Calculated properties

mBEEF run on ordered Ga₀.₇₅Al₀.₂₅P in P3m1, trigonal, Pb_Al (site 1 of 2), 1 in 6 (remark: doubtful) finished: net spin moment of the cell = 0.125 μB, largest spin moment on one atom = 0.017 μB
LDA run on SrMg2F6 in P-31m, (11-20) surface, 5.2 Å film finished: surface energy = 0.81 J/m²
EAM (force field) run on NiCu₄ in I4/m, tetragonal finished: shear modulus (Hill average) = 58.16 GPa, Young's modulus (Hill average) = 152.5 GPa, elastic constant C11 = 196.7 GPa, elastic constant C12 = 93.10 GPa, elastic constant C13 = 113.4 GPa, elastic constant C33 = 176.1 GPa
r2SCAN+rVV10 run on NaPb2O6I in P21/c, N substituting for O (site 3 of 3), 1 in 24 (remark: doubtful: it includes the strain energy of another functional's geometry) finished: substitution energy = 4.75 eV
PBEsol run on NbHf₅N₆ in P6̄m2, hexagonal, Hᵢ (q = 0), 48-atom cell, from the pure elements finished: formation energy = 0.38 eV
PBEsol run on Zr6TiBi2 in P-62m finished: density of states within about 0.4 eV of the Fermi level = 0.825 states/eV per atom, shear modulus (Hill average) = 42.74 GPa, Young's modulus (Hill average) = 112.3 GPa, elastic constant C11 = 157.0 GPa, elastic constant C12 = 93.34 GPa, elastic constant C13 = 74.80 GPa
HSE06 run on NiCo (100) in Pnma, orthorhombic, 8.5 Å film finished: density of states within about 0.2 eV of the Fermi level = 0.257 states/eV per atom, spin polarisation near the Fermi level = -5.65 %, largest spin moment on one atom = 2.226 μB
PBEsol run on Al₂GaN₂As in P1, triclinic, Cuᵢ (q = 0), 24-atom cell, from the pure elements finished: formation energy = 2.03 eV